DFT results

1. HfZrTiN<sub>3</sub> (P3m1, no. 156), (11-20) face, 9.4 Å thin film: optB88-vdW N(E) within ~0.2 eV of E<sub>F</sub> 0.400 states/eV per atom
2. PdNiGe (P4/nmm, no. 129), (001) face, 18.9 Å thin film: PBEsol N(E) within ~0.2 eV of E<sub>F</sub> 0.183 states/eV per atom
3. PtPd<sub>3</sub>Ni<sub>2</sub>Si<sub>3</sub> (Amm2, no. 38): PW91 N(E) within ~0.2 eV of E<sub>F</sub> 0.218 states/eV per atom
4. ordered In<sub>0.2</sub>Al<sub>0.8</sub> (I4/mmm, no. 139): PBEsol N(E) within ~0.2 eV of E<sub>F</sub> 0.430 states/eV per atom
5. Fe, (110) slab, approximately 10 Å thick, with Ru on the outermost Fe sites: PBE N(E) within ~0.2 eV of E<sub>F</sub> 1.222 states/eV per atom, spin polarisation near the Fermi level 9.50 %, largest local magnetic moment (spin contribution) 2.446 μB
6. cuprostibite (Cu<sub>2</sub>Sb), (001) face, 12.3 Å thin film: WC N(E) within ~0.2 eV of E<sub>F</sub> 0.404 states/eV per atom
7. ordered Nb<sub>0.5</sub>Ta<sub>0.5</sub>C (P4/mmm, no. 123), (110) face, 4.4 Å thin film: PBEsol N(E) within ~0.2 eV of E<sub>F</sub> 0.391 states/eV per atom
8. 1T-TiSe<sub>2</sub>, 2D slab, 2 monolayers: LDA N(E) within ~0.2 eV of E<sub>F</sub> 0.286 states/eV per atom
9. ordered CrP<sub>0.5</sub>As<sub>0.5</sub> (Pmn2<sub>1</sub>, no. 31), (100) face, 7.8 Å thin film: PW91 (remark: doubtful) N(E) within ~0.2 eV of E<sub>F</sub> 1.108 states/eV per atom
10. GeSe<sub>2</sub> (P-3m1, no. 164): SCAN N(E) within ~0.2 eV of E<sub>F</sub> 0.207 states/eV per atom, avg. Fermi velocity v<sub>F</sub> 3.030 10⁵ m/s
11. Si2CGe (Pmn21): PBE+D3(BJ) N(E) within ~0.2 eV of E<sub>F</sub> 0.166 states/eV per atom
12. fcc Sn: LDA N(E) within ~0.2 eV of E<sub>F</sub> 0.509 states/eV per atom, avg. Fermi velocity v<sub>F</sub> 15.61 10⁵ m/s
13. L12 PtNi<sub>3</sub> (Pm-3m, no. 221), (111) face, 6.2 Å thin film: LDA N(E) within ~0.2 eV of E<sub>F</sub> 1.902 states/eV per atom, spin polarisation near the Fermi level -71.13 %, largest local magnetic moment (spin contribution) 0.755 μB
14. NbP (P-6m2, no. 187), (11-20) face, 9.9 Å thin film: PBEsol N(E) within ~0.2 eV of E<sub>F</sub> 0.543 states/eV per atom
15. Ti<sub>2</sub>CN (P-3m1, no. 164), (10-10) face, 10.4 Å thin film: r2SCAN N(E) within ~0.2 eV of E<sub>F</sub> 0.503 states/eV per atom
16. PdNiSi (P-62m), (10-10) surface, 16.0 Å film: r2SCAN N(E) within ~0.2 eV of E<sub>F</sub> 0.285 states/eV per atom